First-principles data

| Crystal | Space group | Case | observed | Theory | Remark | Result |
|---|---|---|---|---|---|---|
| Cu5Ag2Mn3 | P4/mmm | +1.6% biaxial strain in the (001) plane, other dimensions held | - | MACE-MPA-0 (machine-learned potential) | - | energy relative to the unstrained cell 4.382 meV/atom; mean in-plane stress, positive in tension 3.026 GPa |
| lithium peroxide (LiO) | P4_2/mmc | - | - | LDA | doubtful | mean Fermi velocity 3.216 10⁵ m/s |
| Al3Mo4Sc2C3 | Cmcm | -0.8% biaxial strain in the (001) plane | - | SevenNet-0 (machine-learned potential) | - | volume 14 Å³ per atom |
| hafnium monosilicide (HfSi) | Cmmm | - | - | PBEsol+SOC | - | density of states within about 0.2 eV of the Fermi level 0.387 states/eV per atom |
| Co12W2TaTi | Amm2 | +1.5% biaxial strain in the (001) plane, other dimensions held | - | PBEsol | - | mean distance to the nearest neighbour 2.499 Å; shortest distance from Ti to its first shell of neighbours 2.507 Å; longest distance from Ti to its first shell of neighbours 2.557 Å |
| WTaTiN3 | Pm | at 1.5 GPa | - | r2SCAN | - | longest distance from Ti to its first shell of neighbours 2.208 Å; change in volume -0.431 % |
| 6H-silicon carbide | P6_3mc | +1.6% biaxial strain in the (0001) plane, other dimensions held | unstrained SiC (6H, P63mc): hole mass 1 m_e (single overall value) | PBE | doubtful: the result may have an error that comes from the set-up or the analysis | hole mass (harmonic mean over directions) 0.600 m_e |
| CsBaI3 | Pm-3m | - | - | PBE+D3 | - | mean electron effective mass 0.38 electron masses |